Simulation summary

We ran DFT (r2SCAN) on tetragonal MgTaSn in P4/nmm and found that its bulk modulus K is 92 GPa.

We ran DFT (r2SCAN) on cubic Y4ZnSe3 in Pm-3m and found that its bulk modulus K is 76 GPa.

When La2Zn2Al3 in C2/m is calculated with DFT (r2SCAN), the bulk modulus K is 62 GPa.

When pyrite-type osmium diselenide is calculated with DFT (r2SCAN), the bulk modulus K is 172 GPa.

We ran DFT (r2SCAN) on tetragonal NdMgSn in I4/mmm and found that its bulk modulus K is 58 GPa.

We ran DFT (r2SCAN) on monoclinic CuBS2 in P21 and found that its bulk modulus K is 65 GPa.

When monoclinic Ca2Co2Ge2C in C2/m is calculated with DFT (r2SCAN), the bulk modulus K is 81 GPa.

We ran DFT (r2SCAN) on rhombohedral Na6Pb3P4S16 in R3m and found that its bulk modulus K is 25 GPa.

When C12H24Ca2CoN6O24 in P-1 is calculated with r2SCAN+U+rVV10, the bulk modulus K is 27 GPa.

We ran DFT (r2SCAN) on rhombohedral Cr2IrN in R3m and found that its bulk modulus K is 230 GPa.

We ran DFT (r2SCAN) on Sc4Pt2Cu in R-3m and found that its bulk modulus K is 111 GPa.

We ran r2SCAN+rVV10 on triclinic Cu(C3H4O3N)2·2H2O in P-1 and found that its bulk modulus K is 20 GPa.

When RbZnBP2O8 in P-1 is calculated with DFT (r2SCAN), the bulk modulus K is 35 GPa.

We ran r2SCAN+rVV10 on tetragonal La2CoInBi in P4/mmm and found that its bulk modulus K is 64 GPa.

We ran DFT (r2SCAN) on tetragonal Ni2W(CN)8 in I4/mcm and found that its bulk modulus K is 37 GPa.

When monoclinic ScHfTe4 in P2/m is calculated with r2SCAN+rVV10, the bulk modulus K is 30 GPa.